## Fe4CoNi (Pm, #6)
PET-OMat-S (machine-learned potential) results
atomic volume: 11.4 Å3/atom

## Co3Te4 (Fd-3m, #227), +2% biaxial strain in the (001) plane
SevenNet-l3i5 (machine-learned potential) results
atomic volume: 21.6 Å3/atom

## AgCu6In5 (P3m1), at 2 GPa
MACE-MPA-0 (machine-learned potential) results
atomic volume: 17.9 Å3/atom

## GdRe6Sn6 (P6/mmm)
PBE+U results
atomic volume: 19.2 Å3/atom